{"compound": "GeSb₂Zr₆ (101̄0)", "space_group": "P6̄2m, #189", "system": "thickness t = 13.0 Å", "method": "DFT (r2SCAN)", "γ_surf [J m⁻²]": 1.6}
{"compound": "Ta₃VW₄ (110)", "space_group": "P4/mmm, #123", "system": "thickness t = 11.2 Å", "method": "hybrid DFT (HSE06)", "calculated band gap [eV]": 0.0}
{"compound": "NiPt₂Y₃", "space_group": "P2₁/m, #11", "system": "neutral vacancy on the Pt sublattice (next to 2 Ni and 7 Y), 24 atoms/cell", "method": "r²SCAN+rVV10", "near-Fermi-level density of states (DOS, window half-width ≈ 0.4 eV) [states/eV per atom]": 0.652}
{"compound": "O₁₅PSn₄Sr₈", "space_group": "Cmm2, #35", "method": "DFT (PBEsol)", "remark": "doubtful: the moment doesn't fit the electron count, so bands are partly filled on this k-mesh", "largest local spin magnetic moment μ_spin [μB]": 0.323}
{"compound": "CuGa₄Ni₂Y (112̄0)", "space_group": "R3̄m, #166", "system": "thickness t = 4.1 Å", "method": "r²SCAN+rVV10", "near-Fermi-level density of states (DOS, window half-width ≈ 0.2 eV) [states/eV per atom]": 0.583}
{"compound": "C₂Ge₇Si₅", "space_group": "R3m, #160", "method": "DFT (r2SCAN)", "near-Fermi-level density of states (DOS, window half-width ≈ 0.4 eV) [states/eV per atom]": 0.073}
{"compound": "CN₆Ti₇", "space_group": "C2/m, #12", "system": "neutral vacancy on the Ti sublattice (site 1 of 4), 42 atoms/cell", "method": "DFT (PBEsol)", "near-Fermi-level density of states (DOS, window half-width ≈ 0.4 eV) [states/eV per atom]": 0.342}
{"compound": "CuF3", "space_group": "C2/m", "method": "r²SCAN-L", "largest local spin magnetic moment μ_spin [μB]": 1.082}
{"compound": "Cu₈GdYb₃", "space_group": "P4̄m2, #115", "method": "DFT (r2SCAN)", "remark": "4f moments left out", "total magnetic moment per atom [μ_B/atom]": 0.6}
{"compound": "BaCuIO₆", "space_group": "P312, #149", "method": "hybrid DFT (HSE06)", "calculated largest eigenvalue gap in the neighborhood of the Fermi level [eV]": 2.567, "calculated gap between the highest occupied and lowest unoccupied levels [eV]": 2.567, "largest local spin magnetic moment μ_spin [μB]": 1.082}
{"compound": "CsFeMo2O8", "space_group": "P-3", "system": "neutral Li interstitial, 36-atom cell", "method": "DFT (PBEsol)", "remark": "not the ground state", "calculated largest eigenvalue gap in the neighborhood of the Fermi level [eV]": 0.973, "calculated gap between the highest occupied and lowest unoccupied levels [eV]": 0.000}
{"compound": "Sc3Pt2Sn3", "space_group": "P-62m", "method": "r²SCAN+SOC", "calculated band gap [eV]": 0.0}